First-principles data

Within r2SCAN+rVV10, C on S's site in free-standing monolayer 2H-MoS2 (remark: a lower bound, as the guest's own compounds aren't counted; not checked against measurements) is found to have an E_f (q = 0), Mo-rich, μ_C from graphite of 2.49 eV and an E_f (q = 0), S-rich, μ_C from graphite of 3.88 eV. Within r2SCAN+rVV10, Se substituting for W in an isolated 2H-WSe2 monolayer biaxially stretched by 4% (remark: not checked against measurements) is found to have a formation energy when neutral (from solid Se and bcc W) of 3.63 eV, a defect formation energy in the neutral charge state, W-rich limit of 4.37 eV and a defect formation energy in the neutral charge state, Se-rich limit of 2.15 eV. C substituting for S in an isolated 2H-WS2 monolayer biaxially stretched by 4% was studied in rev-vdW-DF2 (remark: not checked against measurements), where its formation energy when neutral (from graphite and α-S) equals 3.62 eV. palladium on the nitrogen site in freestanding monolayer h-BN was studied in r2SCAN+rVV10 (remark: a lower bound, as the guest's own compounds aren't counted; not checked against measurements), where its neutral defect formation energy (B-rich, Pd from fcc Pd) equals 4.62 eV and its neutral defect formation energy (N-rich, Pd from fcc Pd) equals 7.31 eV. Within rev-vdW-DF2, Re substituting for Mo adjacent to V_Te in free-standing monolayer 2H-MoTe2 (remark: not checked against measurements) is found to have a formation energy when neutral (from hcp Re, bcc Mo and solid Te) of 3.48 eV. Within rev-vdW-DF2, the Mo adatom defect in free-standing monolayer MoSe2 (2H phase) (remark: the same atoms are lower as another defect; not checked against measurements) is found to have a formation energy of the neutral defect relative to bulk bcc Mo of 5.61 eV, a defect formation energy in the neutral charge state, Mo-rich limit of 5.61 eV and a defect formation energy in the neutral charge state, Se-rich limit of 7.46 eV.